DFT results

tetragonal NaLaGeO4 [P4/nmm] / GGA-PBEsol / minimum optical phonon frequency ω_min at the Γ point (imaginary modes negative) 66.42 cm-1
Hf2RuN3 [Immm] / HSE / minimum optical phonon frequency ω_min at the Γ point (imaginary modes negative) 36.84 cm-1